Simulation summary

We ran r²SCAN on SrGa3Al4 in P4/mmm and found that its average volume per atom is 20 Å³ per atom.
We ran r²SCAN+rVV10 on Tl2InSbBr6 in R3 and found that its average volume per atom is 34 Å³ per atom.